Computed values

1. Al8P5As3 [Pm]: WC (remark: doubtful: it includes the strain energy of another functional's geometry) total energy with respect to the Amm2 configuration with 38% unlike-atom pairs -0.408 meV atom⁻¹